Calculations on the post-reactive complex for SiF4 + AlI3 → SiF3I + AlFI2 (ligand exchange, gas phase) (singlet spin state) with ωB97X-D3(BJ) yield a Al-F distance (bond that the reaction forms) of 1.66 Å and a Al-F Mayer bond order (bond that the reaction forms) of 1.05.
With ωB97X-V, we obtain for the TS of the ligand exchange RuOF4(g) + Al(C2H5)3(g) → RuO(C2H5)F3(g) + Al(C2H5)2F(g) (singlet pathway) a Al-F distance (forming bond) of 1.95 Å and a Al-F Mayer bond order (forming bond) of 0.33.
With ωB97X-D3(BJ), we obtain for an intermediate of the gas-phase ligand exchange AlF3 + Al(N(CH3)2)3 → Al(N(CH3)2)F2 + Al(N(CH3)2)2F (spin multiplicity 1, containing both the breaking and the forming bonds) a Al-F distance (bond that the reaction breaks) of 1.79 Å, a Al-F Mayer bond order (bond that the reaction breaks) of 0.67, a Al-N distance (bond that the reaction breaks) of 1.98 Å, a Al-N Mayer bond order (bond that the reaction breaks) of 0.65, a Al-N distance (bond that the reaction forms) of 1.89 Å and a Al-N Mayer bond order (bond that the reaction forms) of 0.75.
Calculations on the post-reactive complex for Ga(CH3)F2 + Al(CH3)3 → Ga(CH3)2F + Al(CH3)2F (ligand exchange, gas phase) (singlet spin state) with ωB97X-D3(BJ) yield a Al-F distance (bond that the reaction forms) of 1.81 Å and a Al-F Mayer bond order (bond that the reaction forms) of 0.62.